DFT results

Au₃Mg₂Sb (P3̄m1, trigonal), on the lattice of Mg2Ir3Sb | r2SCAN+SOC | near-Fermi-level density of states (DOS, window half-width ≈ 0.2 eV) 0.259 states/eV per atom
NbY₆S₁₂ (R3̄, rhombohedral) | hybrid DFT (HSE06) | V/N 23.3 Å³ per atom
Cd2Mg3SSe4 (R3m) | DFT (r2SCAN) (remark: without LO-TO splitting) | highest Γ-point phonon frequency 368 cm^-1
La3CoSn (Pm-3m), -1.6% biaxial strain in the (111) plane | SevenNet-l3i5 (machine-learned potential) (remark: without LO-TO splitting) | highest Γ-point phonon frequency 154 cm^-1
chalcopyrite CdSiP₂, +0.5% uniaxial strain along [100] | DFT-PBEsol (remark: without LO-TO splitting) | highest Γ-point phonon frequency 475 cm^-1
AlInO₃ (R3m, rhombohedral) | PET-OMat-S (machine-learned potential) | lowest zone-centre optic mode frequency (negative when imaginary) 178.0 cm^-1 | average lattice thermal conductivity at 300 K 22.75 W/(m·K) | phonon thermal conductivity κph in the plane normal to c at 300 K 24.36 W/(m·K) | c-axis κ_lat at 300 K 19.52 W/(m·K) | mean phonon thermal conductivity κph at 300 K, excluding phonon-isotope scattering 22.79 W/(m·K)
CuZnV₄C₂ (P6̄m2, hexagonal) | PET-MAD-S 1.6 (machine-learned potential) (remark: without LO-TO splitting) | highest Γ-point phonon frequency 727 cm^-1
SrCaGe2Se4 (P2/m), +2.4% biaxial strain in the (001) plane, other dimensions held | DD-r2SCANH | computed band gap 2.08 eV
NaAsS2 (Cc) | r2SCAN+D3(BJ) | relative permittivity εr (electronic contribution, averaged over directions) 5.085 | directionally averaged long-wavelength refractive index 2.255
ZrTiSe4 (P2/m), -3% uniaxial strain along [010], other dimensions held | r2SCAN+D3(BJ) | lowest zone-centre optic mode frequency (negative when imaginary) -67.91 cm^-1
Pd₂SrSiAs (I4mm, tetragonal) | r2SCAN+SOC | enthalpy of formation -0.84 eV per atom
AlAgScLi (F4̄3m, cubic) | hybrid DFT (HSE06) (remark: without LO-TO splitting) | highest Γ-point phonon frequency 377 cm^-1
LiScPb2O6 (R3) | r2SCAN+rVV10 (remark: doubtful) | directionally averaged hole effective mass (harmonic mean) 2.734 m₀
PdB (Cmcm, orthorhombic) | DFT-PBEsol | V/N 10.1 Å³ per atom
Al₃Pt₄La (R3̄m, rhombohedral), +0.75% biaxial strain in the (11-20) plane | DFT-PBEsol (remark: without LO-TO splitting) | highest Γ-point phonon frequency 348 cm^-1
Tl₂SiSe₃ (P1̄, triclinic), -1.6% biaxial strain in the (001) plane | hybrid DFT (HSE06) | d_max from Si to its first coordination shell 2.321 angstrom | lattice strain Δd/d0 of the (001) planes 0.879 %
Ti₂CN₄ (P3̄m1, trigonal) | DFT-PBEsol | elastic stiffness c13 134.8 GPa | elastic stiffness c33 382.3 GPa | elastic stiffness c44 12.82 GPa | polycrystalline Poisson's ratio ν (Hill average) 0.428 | vL (polycrystal) 7.679 km/s | transverse acoustic velocity vT in polycrystalline form 2.726 km/s
Ni₂YSi₂ (I4/mmm, tetragonal), +1% biaxial strain in the (110) plane | PET-OMAD-S (machine-learned potential) (remark: without LO-TO splitting) | highest Γ-point phonon frequency 380 cm^-1
VBaAsO₆ (P312, trigonal) | RPA@r2SCAN | enthalpy of formation -2.29 eV per atom
LiAgRh₄ (Pmmm, orthorhombic), +3.6% shear strain between [010] and [001] | hybrid DFT (HSE06) (remark: without LO-TO splitting) | highest Γ-point phonon frequency 545 cm^-1
Hg5Se4Te (R3m) | DFT-PBEsol | B0 49 GPa
CaYSe2 (P4/mmm) | MACE-MPA-0 (machine-learned potential) | elastic stiffness c44 28.54 GPa | polycrystalline Poisson's ratio ν (Hill average) 0.240 | vL (polycrystal) 4.877 km/s | transverse acoustic velocity vT in polycrystalline form 2.851 km/s | Debye temperature from elastic wave velocities 322.3 K
NbTa₂HfC₄ (Pmm2, orthorhombic) | r2SCAN+SOC | near-Fermi-level density of states (DOS, window half-width ≈ 0.2 eV) 0.309 states/eV per atom
Ga₂CoFeMn₈ (P1̄, triclinic) | PET-OMat-S (machine-learned potential) | V/N 11.9 Å³ per atom
Cd₃MgTe₄ (I4̄2m, tetragonal) | DFT (r2SCAN) | B0 40 GPa
Al₃Ga₂Sb₅ (R3m, rhombohedral), at 4 GPa | DFT (r2SCAN) | lowest zone-centre optic mode frequency (negative when imaginary) 35.70 cm^-1
HfGeO₄ (Cmmm, orthorhombic) | DFT-PBEsol | total (electronic + ionic) dielectric constant 20.4
MnLa₂O₄ (I4/mmm, tetragonal) | r2SCAN+rVV10 (remark: not the ground state) | net spin moment 0.64 Bohr magnetons per atom
TiSnSeTe3 (P3m1) | rVV10 (remark: without LO-TO splitting) | highest Γ-point phonon frequency 231 cm^-1
Ti3ZrC4 (P-6m2) | hybrid DFT (HSE06) (remark: doubtful: it includes the strain energy of another functional's geometry) | enthalpy of formation -0.82 eV per atom
Hg₂STe (P4̄m2, tetragonal), +3% biaxial strain in the (001) plane | SOGGA11-X | energy difference ΔE with respect to the unstrained lattice 8.421 meV/atom | average of the two in-plane principal stresses (tension taken as positive) 1.629 GPa
ZnHgCdTe₃ (Imm2, orthorhombic) | RS-DDH | computed band gap 0.92 eV